With PBEsol, we obtain for a (010)-oriented surface of Zr₅CN₄ [Immm] (9.1-Å-thick slab) a work function of 2.4 eV.
Calculations on the (110) surface of Pt3Cu [P4/mmm] (9.7 Å film) with vdW-DF3-opt2 yield a work function of 5.8 eV.
Calculations on Fe₂PtNi₅ [Pbam] with MACE-MPA-0 (machine-learned potential) yield a ΔH_f of -0.1 eV per atom.
With PBEsol, we obtain for S replacing O in CaIrO₃ [P6₃22] (1/18 substitution) a DOS near E_F (about ±0.4 eV) of 0.411 states/eV per atom.
With SOGGA, we obtain for a (110)-oriented surface of TaCoNiAl [F4̄3m] (6.3-Å-thick slab) a work function of 4.5 eV.
With r²SCAN, we obtain for Ti replacing vanadium (site 2 of 3) in V₂Se₃ [Cm] (1/12 substitution) a calculated electronic gap between occupied and empty levels of 0.088 eV.
With HSE06@PBE, we obtain for CdCl2-type CdBr₂ a calculated energy gap of 3.9 eV. When it is measured, the band gap is 4.5 eV.
With PBEsol, we obtain for Hf₂Au₃ [I4/mmm] a DOS near E_F (about ±0.2 eV) of 0.705 states/eV per atom.
Calculations on a neutral Y vacancy in Y6In2NO [Fm-3m] (40-atom cell, from the pure elements) with SOGGA (remark: doubtful: it includes the strain energy of another functional's geometry) yield a formation energy of 2.0 eV.
Calculations on Ta₃Cu₂AuZn₆ [Cmmm] with HSE06 yield a calculated energy gap of 0.0 eV.
Calculations on the (10-10) surface of CaAg4ZnGa2 [R-3m] (6.4 Å film) with HISS (remark: doubtful) yield a DOS near E_F (about ±0.2 eV) of 0.305 states/eV per atom.
With HSE06, we obtain for K2Mg3SiP4 [C2] a calculated largest energy gap near the Fermi level of 2.034 eV and a calculated electronic gap between occupied and empty levels of 2.034 eV.